r²SCAN+rVV10 run on LaCl₃(101̄0), top La atom (originally bonded to 8 Cl) carrying 1 acac (the surface has 1 Cl fewer), lateral cell area of 1.96 nm² finished: atoms-in-molecules (AIM) Bader charge of La = 2.17 e, Σq_Bader over the ligands = -0.64 e, outward relaxation of the La atom = 0.12 Å, shortest surface bond of the La atom = 2.92 Å, number of remaining La–surface bonds = 7
RPBE//rev-vdW-DF2 run on reaction Ru(Me-amd)2(CO)2(g) + 8 O3(g) → Ru(s) + 4 CO2(g) + 4 HCN(g) + 2 CO(g) + 7 H2(g) + 8 O2(g), Me-amd: N,N'-dimethylacetamidinate (remark: this method missed its lab check, putting depositions too far uphill) finished: ΔE_rxn (electronic) = -19.66 eV, thermodynamic driving force as ΔG of reaction at 200 °C, each gas at 1 bar = -31.79 eV, thermodynamic driving force as ΔG of reaction at 300 °C, each gas at 1 bar = -33.96 eV, thermodynamic driving force as ΔG of reaction at 400 °C, each gas at 1 bar = -36.13 eV
scalar-relativistic r²SCAN run on isolated system of one neutral oxygen atom and one neutral ruthenium atom, lowest electronic state found, head-on collision, vs. center-of-mass energy (remark: not checked against measurements) finished: distance of closest approach at 1 eV = 1.305 Å, distance of closest approach at 3 eV = 1.262 Å, distance of closest approach at 10 eV = 1.160 Å, distance of closest approach at 30 eV = 1.014 Å, distance of closest approach at 100 eV = 0.819 Å, distance of closest approach at 300 eV = 0.641 Å
optB88-vdW//r²SCAN+rVV10 run on Si(100)-2×1:H, with a single H on every dimer atom, reaction Si-H* + TiBr4 → Si-Br* + TiHBr3, lateral cell area: 1.18 nm² (remark: not checked against measurements) finished: reaction energy from the separated reactants to the adsorbed products = 0.43 eV, reaction energy including product desorption, relative to the separated reactants = 0.95 eV, ΔE_des (gaseous product) = 0.52 eV
transition-state theory on optB88-vdW//r²SCAN+rVV10 run on clean Mo(110), reaction Mo(cht)(CO)3 → Mo(cht)(CO)2* + CO* (Mo(cht)(CO)3 = tricarbonyl(cycloheptatriene)molybdenum) at a full inhibitor layer of 3-hexyne (bound by hexyne → C6H9* + ½ H2; 3.3 per nm²), 10 Pa gas pressure, 1.54 nm² cell (remark: not checked against measurements; a spectator ligand has slipped on or left its metal; an unconfirmed saddle; with estimated vibrations) finished: activation energy of the reaction from the adsorbed state, from the local Arrhenius slope at 250 °C = 2.24 eV, log10 of the forward rate constant from the adsorbed state (s⁻¹) at 250 °C = -11.9, lg(k_rev/s⁻¹), T = 250 °C = -6.3, log10 of the probability of reaction per gas-surface collision at 250 °C = -23.1
r²SCAN-D4//ωB97X-D3(BJ) run on the gas-phase dissociative electron attachment e⁻ + HiPr-fmd → CH3CHNHCHNCH(CH3)2⁻ + CH3, parent molecule: N,N'-diisopropylformamidine (remark: not checked against measurements) finished: thermodynamic energy threshold E_thr at 0 K = 3.01 eV
r²SCAN on HSE06 geometries run on 4H-SiC (P63mc), Si on C's site next to a vacancy of C, 4H polytype, charge +1, spin 1/2, on the quasi-cubic site of C and the quasi-cubic site of C, about C1 symmetry, nucleus: C with 4 Si at 1.86 to 1.91 Å, 4.96 Å from the atom with the most spin (remark: in a test radical the isotropic part was over 25% off the all-electron value) finished: isotropic ¹³C hyperfine coupling constant = 31.2 MHz, axial component b of the carbon-13 hyperfine tensor (A∥ = a + 2b) = 4.52 MHz
LAK on r²SCAN geometries run on amorphous InGaZnO₄ with a low mass density of 5.53 g cm⁻³, O atom (bonded to 2 Ga and 1 Zn; 3.87 Å from the defect) at an O vacancy (charge 0; the missing O was bonded to 1 In, 1 Ga and 1 Zn; nearest metals Zn at 2.2 Å, In at 2.2 Å, Ga at 2.6 Å, Zn at 3.2 Å and Zn at 3.3 Å) (remark: such values missed their lab check; a learned potential made the glass; it may ionize in a larger cell) finished: ¹⁷O quadrupole coupling constant (C_Q) = 4.85 MHz
B2GP-PLYP-D3(BJ)//ωB97X-D3(BJ) run on gaseous W(O)Me2, name: dimethyloxotungsten (remark: a ground state's spin is unsure) finished: electronic energy of the singlet state with respect to the triplet state = 0.01 eV
DFT-PBEsol run on lone Rh adatom on W-terminated WC(0001) with nothing else adsorbed, unreacted on the surface (remark: the same calculation in r2SCAN+rVV10 missed its lab check) finished: binding energy relative to the free atom (positive = bound) = 6.73 eV
LAK on r²SCAN geometries run on a-In–Ga–Zn–O with cation ratio In:Ga:Zn = 4:2:3, Zn atom (bonded to 4 O; 2.66 Å from the defect) at an O vacancy holding one H (charge -1; as H on metal; the missing O was bonded to 2 In and 1 Ga; nearest metals Ga at 1.7 Å, In at 2.1 Å, Zn at 2.7 Å, In at 3.4 Å and Zn at 3.5 Å) (remark: such values missed their lab check; a learned potential made the glass; it may ionize in a larger cell; metals trap two of the electrons, and in HSE06 such forms are almost never as stable as charge +1; includes a lasting rearrangement of the glass) finished: C_Q(⁶⁷Zn) = 24.0 MHz
transition-state theory on rev-vdW-DF2//r²SCAN+rVV10 run on clean Cu(111), tetrakis(dimethylamido)molybdenum adsorbed, lateral cell area: 0.88 nm² (remark: this method missed its lab check on desorption; crowded by its periodic images) finished: Arrhenius E_a for molecular desorption at 250 °C = 1.11 eV, log10 of the rate coefficient for molecular desorption in s⁻¹ at 150 °C = 8.3, log10 of the rate coefficient for molecular desorption in s⁻¹ at 250 °C = 10.9, log10 of the rate coefficient for molecular desorption in s⁻¹ at 350 °C = 12.6
r²SCAN+rVV10 run on erbium-doped wurtzite GaN (16.7% of cation sites), fully relaxed, one Ga₄₀Er₈N₄₈ SQS, uniform switching through the layered hexagonal (P6_3/mmc) structure (remark: this method missed its lab check; real films switch at far lower fields) finished: forward-switching intrinsic E_c, from the steepest gradient of the energy–polarization path = 30.8 MV/cm, intrinsic E_c from the steepest slope of the path (backward) = 30.8 MV/cm
PBEsol (partly with r²SCAN force constants) + T-matrix and Boltzmann transport run on wurtzite BeO (P6₃mc), P at the O position, defects of charge -1, no scattering by free electrons or holes, mean over crystal directions (remark: the same calculation in r2SCAN missed its lab check on dopants that give free carriers; the defect's scattering is probably a little low; the change in the bonds probably reaches beyond the atoms calculated) finished: defect concentration giving Δκ_L/κ_L,0 = −10% at room temperature = 7.2e+18 per cm³, defect concentration giving Δκ_L/κ_L,0 = −50% at room temperature = 9.2e+19 per cm³
ωB97M-V//ωB97X-D3(BJ) run on the gas-phase dissociation Ru(CO)4(PH3) → Ru(CO)3(PH3) + CO (remark: not checked against measurements) finished: BDE(0 K) = 1.32 eV
DFT-PBEsol run on lanthanum-doped wurtzite Al₀.₆₇Sc₀.₃₃N (16.7% of cation sites), fully relaxed, one Al₂₄Sc₁₆La₈N₄₈ SQS, uniform switching through the layered hexagonal (P6_3/mmc) structure (remark: not checked against measurements) finished: activation barrier for ferroelectric switching = 115.5 meV per formula unit, energy of the switched state referenced to the as-built state, dopants staying on the same sites = 1.6 meV per formula unit, spontaneous polarisation along c, taken as half the switched charge = 94.3 μC/cm2